Compound; Symmetry; Case; Method; Remark; Result
ZnTe; F-43m; coherent twin boundary on (111), a rotation twin, with 2×10²⁰ free holes per cm³; r2SCAN; not checked against measurements; planar fault energy 11.0 mJ/m²
tetragonal TiPbO3; P4mm; F_i; DD-RSH-CAM; "a lower state may be missing; not converged with the cell's size; a charge may not be stable; the guest may have taken a host atom's site; this method missed its lab check"; "triple donor level (3+/2+) above E_v 0.03 eV; triple donor level (3+/2+) below E_c 3.85 eV"